Calculated properties

compound, symmetry, functional, result
Mg2TaIr2 (001) surface, "I4/mmm, tetragonal", r²SCAN, work function 3.37 eV
cubic BaSnO3(100) on tetragonal Sr4As2O(001), -, r2SCAN+rVV10, work of separation 2.21 J/m²; shortest distance across 2.48 Å; interface dipole 0.429 eV
Nb(110) on MgF2(101) (rutile structure), -, r2SCAN+rVV10, spacing 1.96 Å
rhombohedral YOF(0001)/rhombohedral Al4C3(0001), -, r2SCAN+rVV10 with HSE06 band edges, valence offset (film less substrate) -3.59 eV; conduction offset (film less substrate) 0.926 eV